Simulation summary

formula & symmetry & method & result \\
\hline
LaBiO4 & P2/c & r2SCAN & volumetric mass density 7.63 g/cc; E$_{compound}$ − E$_{competing}$ phases 17 meV atom⁻¹; cohesive energy E$_{c}$ 5.09 eV/atom \\
Si$_{34}$B$_{2}$C$_{35}$O & Pmm2, #25 & the study of doping limits (r²SCAN, against HSE06's band edges) & p-type pinning level E$_{pin}$ − E$_{VBM}$ 1.51 eV; upper limit of the Fermi level under n-type doping, measured down from the CBM -0.29 eV; lower of the n-type and p-type doping limits -0.29 eV \\